Calculated properties

* reactant complex of the gas-phase reaction CH3C(O)OH + SiH(OSiH3)3 → H2 + Si(OSiH3)3(OC(O)(CH3)), singlet; second reactant: a molecular model of a hydride; surface modeled: silica: PBE0-D3(BJ)//ωB97X-D3(BJ) (remark: not checked against measurements) relative enthalpy ΔH at 298 K (isolated reactants taken as zero) -31.0 kJ mol⁻¹
* bare a-Al2O3, Al atom (in C2H6Al; bonded to 2 C, and to 2 O of the surface) of reacted AlMe3 (split into C2H6Al (on Al and O) and CH3 (on Al)), adsorbed at an areal density of 0.90/nm²: PBEsol ΔSCF on r2SCAN+rVV10 geometries (remark: its lab check passed, but had no case like this; one small patch, and a learned potential made the glass; its calibration, in a metal, may not carry over; other products may be lower) Al 2p3/2 core ionization energy (relative to the vacuum level of the surface with no adsorbate, calibrated using one experimental peak) 79.87 eV
* gas-phase dissociative electron attachment e⁻ + Ir(PMe3) → Ir⁻ + PMe3: r2SCAN-D4//ωB97X-D3(BJ) (remark: not checked against measurements) thermochemical threshold Eth(0 K) 1.36 eV
* Si2N2O (space group #36), (C_N–Vac_N) defect complex, charge +3, spin 1/2, about C1 symmetry, nucleus: Si with 1 O at 1.62 Å, 2 N at 1.70 to 1.73 Å and 1 C at 1.85 Å, 1.85 Å from the atom with the most spin: r2SCAN on HSE06 geometries (remark: the isotropic part lacks core polarization) isotropic part of the ²⁹Si hyperfine tensor 29.3 MHz, A_dip(²⁹Si) (A∥ = A_iso + 2A_dip) -0.43 MHz
* gas-phase reaction BMe2(NHEt) → BMe2 + NHEt: ωB97M-V//PBE0-D3(BJ) (remark: not checked against measurements) BDE at 298 K 548.5 kJ mol⁻¹, ΔGr at 298 K and 1 bar 493 kJ mol⁻¹, ΔGr at 500 K and 1 bar 453 kJ mol⁻¹, ΔGr at 700 K and 1 bar 414 kJ mol⁻¹
* amorphous HfO2 with 6.7 OH groups/nm², C atom (bonded to H and 2 C; one of 5 alike) of intact adsorbed PhSH, adsorbed at an areal density of 0.84/nm²: r2SCAN on r2SCAN+rVV10 geometries (remark: one small patch, and a learned potential made the glass) Bader atomic charge q(C) in the electronic ground state 0.15 e, Q_Bader of C (final state, incl. core-hole charge) -1.22 e, change in adsorbate Bader electron population from the ground state to the core-hole state (overestimates electron transfer) 0.12, spread of the C 1s initial-state shifts across like atoms (highest minus lowest) 0.22 eV
* hydroxylated α-cristobalite SiO2(101) (single silanols, 4.9 OH/nm²), Cl atom (in Cl3HOTa; bonded to Ta; Cl-Ta 2.26 Å) of the adsorbed product of the step O-TaCl4* + H2O → O-TaCl3(OH)* + HCl (earlier: TaCl5 binds at O-H and loses Cl as HCl), adsorbed at an areal density of 0.61/nm²: r2SCAN on r2SCAN+rVV10 geometries (remark: the product may have lower forms) Bader atomic charge q(Cl) in the electronic ground state -0.48 e, Q_Bader of Cl (final state, incl. core-hole charge) 0.14 e, change in adsorbate Bader electron population from the ground state to the core-hole state (overestimates electron transfer) 0.18
* reaction step from Al(CH3)3F* and MoOF3* to Al(CH3)2F* and MoO(CH3)F3* on the Mo(110) facet: r2SCAN+rVV10//rev-vdW-DF2 (remark: the same calculation in rev-vdW-DF2 missed its lab check; a lower minimum lies just before the saddle; only an estimate, as no saddle converged; further bonds break past the saddle) activation energy Ea (reference: reactants adsorbed separately) 0.29 eV
* bare Ru(0001), tetrakis(tert-butoxo)hafnium adsorbed on a full inhibitor layer of butylphosphonic acid (bound by BuPO3H2 → PC4H10O3* + ½ H2; 5.7 per nm²), 1.57 nm² cell, gas at 10 Pa: transition-state theory on optB88-vdW//r2SCAN+rVV10 (remark: not checked against measurements; the reference layer relaxed to a lower form; with estimated vibrations) log10 of the equilibrium fractional coverage by the intact molecule at 250 °C, ignoring reactions -6.2
* AsO2Br → AsO2 + Br (gas phase): B2GP-PLYP-D3(BJ)//ωB97X-D3(BJ) (remark: not checked against measurements) BDE(0 K) 2.07 eV
* CCl⁻ + I dissociation channel of electron attachment to an isolated CClI molecule: CCSD(T)//ωB97X-D3(BJ) (remark: not checked against measurements) thermochemical threshold Eth(0 K) 0.74 eV
* gas-phase reaction HCl + Si(O)(OSiH3)2 → SiCl(OH)(OSiH3)2, second reactant: a molecular model of a silanone, which is an Si=O; surface modeled: silica: PW6B95-D3(BJ)//ωB97X-D3(BJ) (remark: not checked against measurements) ΔrH(298 K) -281.2 kJ mol⁻¹
* zincblende BP (space group #216), Ni_B: DD-RSH-CAM nearest-neighbour distance dNN of Ni (neighbour: P), charge +1 2.16 angstrom, Δr(Ni) from the lattice site, q = +1 0.12 angstrom, nearest-neighbour distance dNN of Ni (neighbour: P), charge 0 2.13 angstrom, Δr(Ni) from the lattice site, q = 0 0.19 angstrom, nearest-neighbour distance dNN of Ni (neighbour: P), charge -1 2.12 angstrom, Δr(Ni) from the lattice site, q = -1 0.17 angstrom
* Ir (space group #225), free-standing (110) slab, 1.09 nm thick,, slab of 8 atomic layers, ordered O adlayer (9.5 atoms/nm²) on the top surface, 300 K, transport along [001]: PBEsol + non-self-consistent spin-orbit coupling on rescaled r2SCAN geometries (remark: not checked against measurements; for the clean film: a lower magnetic state may have been missed; for the clean film: functionals differ widely on its moments) G_bal/G_bal,clean along the same crystal direction 0.992
* Si(100) 2×1 with both atoms of every dimer bearing one Cl, etch step (*Ge)2(*SiCl)SiCl + HCl(g) → (*Ge)2SiCl2 + *SiHCl (HCl breaking the Si-Si dimer bond; Ge in place of two of the site's Si neighbours), A = 1.18 nm² per surface cell: r2SCAN+rVV10 (remark: not checked against measurements) reactant adsorption energy before reaction (negative means binding) -0.15 eV, reaction energy referenced to the separated reactants -0.13 eV
* InGaZnO4 in the amorphous phase, O atom (neighbours Ga at 1.85 Å (which has 4 O), Ga at 1.89 Å (4 O), Zn at 1.93 Å (4 O); 3.27 Å from the defect) at an O vacancy (charge +2; the missing O was bonded to 2 In and 1 Zn; nearest metals In at 2.2 Å, Ga at 2.4 Å, Zn at 2.7 Å, Ga at 3.0 Å and In at 3.0 Å), 1 eV broadening applied, energy calibrant: measured ZnO peak: r2SCAN with a full core hole (remark: not checked against measurements; a learned potential made the glass) O K-edge peak absorption cross section (single peak) 1.24 Mb
* chlorine–chromium neutral-atom pair in isolation, lowest state found, E(AB) − E(A) − E(B): scalar-relativistic CCSD(T) (remark: not checked against measurements) interatomic potential at 1.8 Å -1.958 eV
* reaction [Zr(OH)4(H2O)2] + C2H4O3 ⇌ [Zr(C2H2O3)(OH)2(H2O)3] + H2O in aqueous solution, ligand, in any protonation state: glycolate: PBE0-D3(BJ)/SMD//B3LYP-D4 with 12 explicit outer waters (remark: not checked against measurements, and ωB97M-V/SMD's mean absolute error on binding constants is 1.8 log units) log_10 K (25 °C) 9.5
* Si0.5Ge0.5(100)-(2×1) surface with one H on each dimer atom, after I has replaced 6.5 H per nm², A = 1.23 nm² per surface cell: rev-vdW-DF2//r2SCAN+rVV10 (remark: one random arrangement of the alloy; r2SCAN+rVV10 missed its lab check on level shifts) vacuum level shift relative to the unmodified surface, referenced to the electrostatic potential deep in the slab 0.63 eV
* short-circuited W(110)/Hf0.5Zr0.5O2(001)/W(110) capacitor with a polar Pca2_1 film, 8 cation layers, chemically ordered alloy, -2% biaxial epitaxial strain, body-centered cubic W strained into lattice match with the film, sharp-interface monodomain model, P relative to Fm-3m fluorite: r2SCAN+rVV10 (remark: this method missed its lab check; includes any change in the interface's bonding) change in electron Schottky barrier height on polarization reversal (P away from minus toward the electrode) -0.24 eV, change in electron Schottky barrier height on polarization reversal, scaled to a thick film (P away from minus toward the electrode) -0.22 eV, λ_eff of the electrode/film interface -0.016 angstrom
* a 3-layer stack of α-In2Se3 (fourfold side down) in AbBcA BcCaB CaAbC stacking, sites lettered from the bottom, anions in capitals: r2SCAN+rVV10 (remark: not checked against measurements; rough, as the gap is nearly or fully closed) electrostatic potential offset of layer 2 relative to layer 1 (averaged over each layer's atoms, layers labelled from the bottom) -861.8 mV, 2D electron density gained by layer 2 from layer 1 beneath it -11.37 ×10¹² cm⁻², electrostatic potential offset of layer 3 relative to layer 2 (averaged over each layer's atoms, layers labelled from the bottom) -840.3 mV, 2D electron density gained by layer 3 from layer 2 beneath it -12.06 ×10¹² cm⁻²
* amorphous multicomponent oxide with In, Ga and Zn cations in a mole ratio of 3:1:1, O atom (bonded to 3 In and 1 Ga; 3.73 Å from the defect) at an O vacancy holding one H (charge -1; as H on metal; the missing O was bonded to 2 In and 2 Zn; nearest metals Ga at 1.6 Å, In at 1.6 Å, Zn at 2.1 Å, Ga at 3.2 Å and Zn at 3.4 Å): HSE06 on r2SCAN geometries (remark: such values missed their lab check; a learned potential made the glass; it may ionize in a larger cell; metals trap two of the electrons, and in HSE06 such forms are almost never as stable as charge +1) ¹⁷O quadrupolar coupling constant C_Q 3.57 MHz
* conversion of Ta(NH)I5* + H* to Ta(NH)I4* + HI* on the N termination of ε-TaN(10-11): harmonic transition-state theory on r2SCAN+rVV10//rev-vdW-DF2 (remark: the same calculation in rev-vdW-DF2 missed its lab check on barriers; the barrier may be far too high, as the path may not begin at the reactant's lowest pose; probably too high; only an estimate, as no saddle converged) log10(k_rev/s⁻¹) at 300 °C, per site at unit coverages -18.5
* TiAlN2 (space group I41/amd), W migration by the interstitial mechanism, an ordered alloy: optB86b-vdW on r2SCAN geometries (remark: not checked against measurements) migration barrier Em (∥ [100]) 2.11 eV, dissolution energy of W at the rate-limiting saddle point (reference: bulk tungsten) 12.13 eV, energy of the true interstitial relative to the lowest-energy configuration, in which it occupies a host site 1.71 eV, interstitial migration energy Em along a path that never takes a substitutional site 1.28 eV